- Be2GeO4 in R-3: r2SCAN O₂ release energy 5.55 eV per molecule, mass loss as O₂ in the first decomposition step 20.7 %
- CeB4 in P4/mbm, (211) surface: r2SCAN specific surface energy 2.11 J/m2
- Bi11In20NbSe48 in P1: r²SCAN+rVV10 formation energy -0.51 eV atom⁻¹
- sigma-phase Ta₁₁Pt₄: r2SCAN density ρ 17.90 g/cm3, formation energy ΔEcp relative to the most competing phases 1 meV per atom, cohesive energy Ec 7.77 eV atom⁻¹, D(EF) 0.72 per eV per atom